Si3Ge (P-4m2) with a substitutional B concentration of 7.5×10²⁰/cm³ (2.08% of Si lattice sites), ordered alloy, periodic array of neutral dopants, site beside 4 Si, at the undoped r2SCAN lattice, site symmetry -42m | DFT (r2SCAN) (remark: not checked against measurements; another form is close in energy, and other methods may prefer it) | SOC correction to EV − EF in a rigid-band model of the pristine host at equal hole density: 0.036 eV
amorphous WO3 with 4.1 OH per nm² (a model of tungsten's native oxide), reaction Hf(MeCp)2Me(OMe) → Hf(MeCp)2(OMe)* + Me* (Hf(MeCp)2Me(OMe) = methoxo(methyl)bis(methylcyclopentadienyl)hafnium), 1.46 nm² cell | optB88-vdW//r2SCAN+rVV10 (remark: r2SCAN+rVV10 missed its lab check on barriers; a lower path may exist; one patch of a glass that a learned potential made) | ΔE‡ (from the adsorbed state): 1.31 eV | apparent barrier (transition state vs. separated reactants): -0.23 eV
two H sitting in one O vacancy of amorphous Ga-Zn oxide having Ga:Zn = 2:1 | DFT (r2SCAN) (remark: a learned potential made the glass; not checked against measurements; the RPA puts such levels lower in energy) | site-to-site standard deviation of the +2/0 thermodynamic transition level: 0.22 eV | site-to-site variation (standard deviation) of the +2/0 level, after any energetically favourable hop at each charge: 0.28 eV
atomic O adsorbed on Si0.5Ge0.5(100)-(2×1), with one H on each dimer atom, coverage 0.82 per nm² | r2SCAN+rVV10 (remark: one random arrangement of the alloy; a bond of the surface opens) | sum of the net atomic Bader charges over the adsorbate: -1.70 e | ΔE_vac on adsorption: 0.04 eV | adsorbate magnetic moment, Hirshfeld spin analysis, magnitude: 0.00 μB